Computed values

Crystal, Symmetry, System, Theory, Remark, Formation energy per atom [eV/atom], experiment
ilmenite-type ZnSnO₃, R3̄, -, DFT (PBEsol), doubtful: it includes the strain energy of another functional's geometry, -1.58, -
In2Ga2P3As, Cm, -, DFT (PBEsol), -, -0.27, -
alpha-quartz SiO₂, -, -, r2SCAN meta-GGA, doubtful: it includes the strain energy of another functional's geometry, -3.06, "formation enthalpy = -910.7 kJ/mol (α-quartz, 298 K)"
Si₂CGe, P3m1, -, DFT (PBE), -, 0.38, -
TiSiGe, F222, -, PW91, doubtful: it includes the strain energy of another functional's geometry, -0.43, -
HfGeSi₄N₈, I4̄, -, DFT (PBE), -, -0.87, -
ordered Zr₀.₂₅Ti₀.₇₅O₂, C222, -, MACE-MPA-0 (machine-learned potential), -, -3.27, -
GeSb₂SeTe₃, R3m, "isolated sheet, number of layers: 1", DFT-LDA, -, -0.10, -